First-principles data

Compound & Symmetry & Case & Functional & Remark & Result & lab value \\
\hline
SnPtS3Se & P3m1 & -1.6% biaxial strain in the (0001) plane & HSE06 & - & calculated band-gap energy 1.3 eV & - \\
tetragonal PbTiO3 & P4mm & +1.5% uniaxial strain along [110], other dimensions held & PBE & - & static relative permittivity 33 & unstrained PbTiO3 (tetragonal perovskite, P4mm): static permittivity 200 (298 K) \\
HfZrSe3Te & P3m1, no. 156 & -0.5% (0001) biaxial strain & optB88-vdW & - & electronic DOS in a window of about ±0.2 eV centered on the Fermi energy 0.180 states/eV per atom & - \\
SnMoS4 & Cm, no. 8 & -0.8% uniaxial deformation along [010] & PBE+D3(BJ) & - & first-shell Mo bond distance (max.) 2.444 angstrom; mean strain normal to the load axis 0.186 % & - \\
Ni2P2S3Se3 & R3, no. 146 & - & r2SCAN & - & maximum spin magnetic moment on a single atom 1.369 Bohr magnetons & - \\
Ga2PBi & R3m, no. 160 & -3% uniaxial deformation along [0001] & LDA & - & electronic DOS in a window of about ±0.2 eV centered on the Fermi energy 0.105 states/eV per atom; E_strain 7.327 meV per atom; axial stress under uniaxial loading (tensile positive) -3.266 GPa & - \\
Hg6S3Se2Te & P3m1 & - & Stillinger-Weber (force field) & - & average volume per atom 27 A^3/atom & - \\
TaNbCo4 & R-3m & - & PBEsol & - & enthalpy of formation -0.2 eV per atom & - \\
Fe5Ni3 & Cmmm, no. 65 & -2.4% (100) biaxial strain & LDA & - & average volume per atom 10 A^3/atom & - \\
GeSi2 & Imm2, no. 44 & - & GFN1-xTB (tight binding) & without LO-TO splitting & highest phonon wavenumber at q = 0 (without LO–TO splitting) 434 cm-1 & - \\
Hf3TiSe8 & - & sheet, +0.5% uniaxial strain in its plane, at right angles to a shortest lattice vector & rev-vdW-DF2 & - & calculated band-gap energy 0.2 eV & - \\
Mo2RuIrO8 & Cmmm, no. 65 & - & PBE & - & enthalpy of formation -1.4 eV per atom & - \\
TiMoS3 & P2_1/m, no. 11 & - & PBEsol & - & average volume per atom 16 A^3/atom & - \\
La3Ti2N3O4 & I-4m2 & -1.5% biaxial strain in the (001) plane & CHGNet 0.3.0 (machine-learned potential) & - & E_strain 4.180 meV per atom; mean in-plane stress (negative in compression) -3.591 GPa & - \\
HfNbO4 & I-4m2, no. 119 & - & PBEsol & - & average volume per atom 13 A^3/atom & - \\
Au3In4Sn2 & P3m1, no. 156 & - & PET-OMat-S (machine-learned potential) & - & polycrystalline shear modulus in the Voigt-Reuss-Hill approximation 15.65 GPa; Young's modulus (Voigt–Reuss–Hill average) 41.87 GPa; elastic stiffness constant C11 64.71 GPa; elastic stiffness constant C12 32.61 GPa; elastic stiffness constant C13 31.82 GPa; elastic stiffness constant C33 65.59 GPa & - \\
InGaN2 & P3m1, no. 156 & +2% (10-10) biaxial strain & GFN1-xTB (tight binding) & without LO-TO splitting & highest phonon wavenumber at q = 0 (without LO–TO splitting) 444 cm-1 & - \\
NbSn2S3Se3 & P3m1, no. 156 & -3% (0001) biaxial strain & rev-vdW-DF2 & - & density of states at the Fermi energy 0.305 states/eV per atom; E_strain 19.59 meV per atom; mean in-plane stress (negative in compression) -4.711 GPa & - \\
KYHf2O6 & Amm2, no. 38 & in the unit cell of KLaHf2O6 & PBEsol & - & mean nearest-neighbour distance 2.137 angstrom; mean distance between the yttrium site and the 11 closest atoms 2.750 angstrom & - \\
ScY2Zn8In & Pmm2 & - & PET-MAD-S 1.6 (machine-learned potential) & - & bulk modulus K 72 GPa & - \\
Pb2HfTiO6 & Amm2, no. 38 & - & mBJ & - & reciprocal of the direction-averaged inverse hole effective mass 0.621 m0 & - \\
MgSnN2 & Ima2, no. 46 & - & PET-OMat-S (machine-learned potential) & - & average volume per atom 17 A^3/atom & - \\
W2Si3C5 & I-4m2, no. 119 & -3% (001) biaxial strain & PBEsol & - & mean in-plane stress (negative in compression) -11.54 GPa & - \\
EuHo2SSe3 & Pnma, no. 62 & - & PBE+U & - & average volume per atom 26 A^3/atom & - \\